DFT results

Compound, Space group, Case, Functional, Result
SnGe4Si, #1, "Pb replacing Sn (next to 2 Ge and 2 Si), 1/4 substitution", DFT (r2SCAN), substitutional energy 0.58 eV
Fe5Pt4Pd(101) slab, #123, 10.6 Å thick film, DFT (r2SCAN), density of states N(E) averaged over approximately EF ± 0.2 eV 0.583 states/eV per atom; spin polarisation of the electronic states near the Fermi level -47.94 %; highest spin moment of any atom 3.427 μB
SrAu10Al2, #2, "Pd replacing Au (next to 2 Al, 7 Au and 1 Sr), 1/20 substitution", MACE-MPA-0 (machine-learned potential), substitutional energy -0.36 eV
La6SbTe3S2, C2/m, -, BEEF-vdW, density of states N(E) averaged over approximately EF ± 0.4 eV 0.673 states/eV per atom